First-principles data

According to r2SCAN meta-GGA, neutral Cuᵢ in tetragonal MgZn₂S₃ [I4̄m2, tetragonal] (30 atoms per supercell, pure elements as reference) has a defect formation enthalpy ΔH_f of 3.13 eV.
At the DFT (PBEsol) level, neutral Pb_{Se} in tetragonal Pb₂SeTe [P4/nmm, tetragonal] (32 atoms per supercell, pure elements as reference) (remark: doubtful) shows a defect formation enthalpy ΔH_f of 2.51 eV.
According to r2SCAN meta-GGA, neutral v_{Mg} in monoclinic MgAgF₄ [P2₁/c, monoclinic] (24 atoms per supercell, pure elements as reference) has a defect formation enthalpy ΔH_f of 10.31 eV.
At the SCAN+rVV10 level, neutral v_{Br} in tetragonal Rb₂MgCl₂Br₂ [I4/mmm, tetragonal] (35 atoms per supercell, pure elements as reference) (remark: doubtful: it includes the strain energy of another functional's geometry) shows a defect formation enthalpy ΔH_f of 4.57 eV.
According to MACE-MPA-0 (machine-learned potential), neutral v_{Bi} (9-fold site) in tetragonal Ba₇Bi₃O₂ [I4/mmm, tetragonal] (24 atoms per supercell, pure elements as reference) has a defect formation enthalpy ΔH_f of 3.38 eV.
According to DFT (PBEsol), neutral v_{Ag} (site 1 of 7) in orthorhombic Ag₁₄GaSn [Amm2, orthorhombic] (32 atoms per supercell, pure elements as reference) has a defect formation enthalpy ΔH_f of 1.09 eV.
According to DFT (PBEsol), neutral v_{I} (next to 3 K and 3 Rb) in trigonal RbK₂I₃ [P3̄m1, trigonal] (24 atoms per supercell, pure elements as reference) has a defect formation enthalpy ΔH_f of 3.67 eV.
According to HSE06 hybrid DFT, a neutral Ga interstitial in TiGa [P-1] (32-atom cell, Ti-rich) (remark: doubtful: it includes the strain energy of another functional's geometry) has a defect formation enthalpy ΔH_f of 2.41 eV.